First-principles data

* monoclinic HfO2 (P21/c, monoclinic), substitutional tellurium on the oxygen site, on the O site with 4 Hf neighbours at a mean 2.20 Å, net spin 1 μB at charge +3 and 0 μB at charge +2, in a metastable form at charge +2: HSE06 (remark: it has rearranged away from the named sites; one charge is never the lowest (negative U); such barriers missed their lab check, and real ones can be far lower) classical capture barrier from the configuration-coordinate curves (electron capture at charge +3) 0.86 eV, Marcus capture barrier (electron capture at charge +3) 0.87 eV